## Si(110), with one H on each top Si atom, etch step (*Si)(*SiH)2Si• + CCl4(g) → (*Si)(*SiH)2SiCl + CCl3(g) (the dangling bond taking Cl from CCl4), 1.25 nm² cell
r2SCAN+rVV10 results
remark: this method missed its lab check on barriers; no saddle was found; semilocal DFT tends to lower or remove radicals' barriers; the barrier from the intact adsorbed state is unknown
activation barrier (from the start of the path): 0.00 eV
overall barrier (largest rise from any state to a later one, desorption included): 0.29 eV

## gallium arsenide (GaAs), Hf_Ga, charge 0, spin 1/2, about D2 symmetry, nucleus: Ga with 4 As at 2.44 to 2.46 Å, 4.07 Å from the atom with the most spin, mean of 4 alike
DD-PBE0 on HSE06 geometries results
remark: the isotropic part lacks core polarization
isotropic ⁶⁹Ga hyperfine coupling a: 228 MHz
axial ⁶⁹Ga hyperfine coupling b (A∥ = a + 2b): 3.62 MHz